Simulation summary

NbSi2 (P6222)
functional: DFT (r2SCAN)
⟨q_Bader⟩ (Nb): 0.90 e
⟨q_Bader⟩ (Si): -0.45 e